* SiMe3Cl adsorbed on amorphous SiO2 with 2.1 OSiMe3 and 2.1 OH per nm², molecular adsorbate, areal density 0.69 nm⁻²: r²SCAN+rVV10 (remark: one small patch, and a learned potential made the glass) O-H(surf)···Cl hydrogen bond length (shortest, H···Cl) 2.40 Å, largest change in Si-Cl bond length on adsorption 0.031 Å